{"formula": "ScAsSe", "sg": "I4/mmm, no. 139", "xc": "HSE06 hybrid DFT", "remark": "without LO-TO splitting", "highest optical phonon frequency at Γ [cm⁻¹]": 231}
{"formula": "intermetallic VNb₃", "sg": "P4/mmm, no. 123", "xc": "HSE12", "near-Fermi-level density of states (DOS, window half-width ≈ 0.2 eV) [states/eV per atom]": 1.231, "average v_F [10⁵ m/s]": 5.434, "elastic modulus C11 [GPa]": 174.8, "elastic modulus C12 [GPa]": 237.8, "elastic modulus C13 [GPa]": 146.3, "elastic modulus C33 [GPa]": 253.0}